Simulation summary

## MnIr5 (P2/m)
TASK results
D(E) averaged from about 0.4 eV below to about 0.4 eV above EF: 0.793 states/eV per atom
spin polarisation in the vicinity of the Fermi level: 22.83 %
maximum local spin moment: 3.815 Bohr magnetons

## V3Cr3Mn2 (Pmmm, #47), neutral vanadium vacancy (site 2 of 3), 32 atoms per supercell
DFT-PBEsol results
D(E) averaged from about 0.4 eV below to about 0.4 eV above EF: 0.800 states/eV per atom

## LaZnNiGe2 (I-4m2, #119), substitutional Au on the Zn site, 1 out of 5
DFT (r2SCAN) results
D(E) averaged from about 0.4 eV below to about 0.4 eV above EF: 0.371 states/eV per atom

## AlB2-type MgB2 (P6/mmm)
optB88-vdW results
D(E) averaged from about 0.4 eV below to about 0.4 eV above EF: 0.225 states/eV per atom

## BaHg2AlGe (C2, #5)
DFT (r2SCAN) results
D(E) averaged from about 0.4 eV below to about 0.4 eV above EF: 0.291 states/eV per atom

## C15 TiCo2
LDA+SOC results
D(E) averaged from about 0.4 eV below to about 0.4 eV above EF: 1.427 states/eV per atom

## Ti4NbN4 (I4/m)
HSE12 results
D(E) averaged from about 0.4 eV below to about 0.4 eV above EF: 0.288 states/eV per atom

## SrMgCu10 (Pmmm, #47), neutral Cu vacancy (site 4 of 5), 24 atoms per supercell
hybrid DFT (HSE06) results
D(E) averaged from about 0.4 eV below to about 0.4 eV above EF: 0.272 states/eV per atom